Formula, Space group, System, Functional, Remark, Potential energy over the perfect crystal's (at the trajectory's highest frame) [eV]
GaP, F-43m, "lattice Ga atom given an initial recoil energy, bonded to 4 P, 144-atom cell at 0 K, kicked along [0.27 -0.77 1], 48° from pointing at a bonded neighbour, on a line that passes 0.9 Å from the Ga atom 3.8 Å ahead, one trajectory after a recoil of 13.1 eV", HSE06 on r2SCAN geometries, not checked against measurements, 10.23